chlorine substituted for aluminum at the coincidence-site-lattice (CSL) interface of Al₃Sc(111) and Ti(0001) (0.87 nm² of interface per solute atom, supercell with 1:4 surface cells, rotation angle 0°, in-plane strains in Ti of -1.6% and -1.6%) was studied in r2SCAN meta-GGA (remark: not checked against measurements; an idealized interface, with no sites tried inside the Ti; the conductor would break within itself first), where its free-surface segregation energy from a substitutional site in bulk Al3Sc (negative if bound) (solute on the Al3Sc fracture surface) equals -3.37 eV.
Sc substituting for Al at the coincidence interface of Al3Sc(111) with two sheets of graphene (one antisite atom per 0.87 nm², matched at 3:16 surface cells, rotated by 30°, graphene strained by 1.8% and 1.8%) was studied in r²SCAN+rVV10 (remark: not checked against measurements; an idealized interface, with no sites tried inside the graphene), where its free-surface segregation energy from a substitutional site in bulk Al3Sc (negative if bound) (antisite atom on the graphene fracture surface) equals 2.82 eV.
Within r2SCAN meta-GGA, S substituting for Sc at the coincidence interface of Al3Sc(111) with Ti-terminated TiN(111) (one solute atom per 0.87 nm², matched at 1:4 surface cells, rotated by 0°, TiN strained by -3.4% and -3.4%) (remark: not checked against measurements; an idealized interface, with no sites tried inside the TiN; the conductor would break within itself first) is found to have a free-surface segregation energy from a substitutional site in bulk Al3Sc (negative if bound) (solute on the TiN fracture surface) of -3.72 eV.
the Al_Sc substitutional defect at the Al3Sc(111)/Ru(0001) coincidence-lattice interface (interfacial area of 0.87 nm² per antisite, 3:13 surface-cell matching, rotated 16.1°, strains of 2.7% and 2.7% applied to Ru) was studied in r2SCAN meta-GGA (remark: not checked against measurements; an idealized interface, with no sites tried inside the Ru; the conductor would break within itself first), where its free-surface segregation energy from a substitutional site in bulk Al3Sc (negative if bound) (antisite atom on the Ru fracture surface) equals -0.68 eV.
Within r2SCAN meta-GGA, Cl on the Sc site at the coincidence interface between Al3Sc(111) and O-terminated α-quartz SiO2(0001) (Γ = 1/0.87 atoms/nm², 3:4 interface supercell, twisted by 30°, SiO2 lattice strained 1.7% and 1.7%) (remark: not checked against measurements; an idealized interface, with no sites tried inside the SiO2; the partner has distorted; a lower structure may exist; the conductor would break within itself first; the fracture surfaces are metastable; the bare oxygen-rich face may have a lower form) is found to have a free-surface segregation energy from a substitutional site in bulk Al3Sc (negative if bound) (solute on the Al3Sc fracture surface) of -5.11 eV.